Crystal & Case & Method & Remark & C_Q(¹¹⁵In) [MHz] & EFG tensor asymmetry \\
\hline
a-InGaZnO$_4$ & In atom (bonded to 5 O; 3.79 Å from the defect) at an O vacancy holding two H (charge 0; as two H on metals; the missing O was bonded to 1 In and 2 Ga; nearest metals Ga at 2.0 Å, Ga at 2.0 Å, In at 2.4 Å, Zn at 2.9 Å and Zn at 3.0 Å) & r²SCAN & such values missed their lab check, which had only other elements; a learned potential made the glass & -181 & 0.56 \\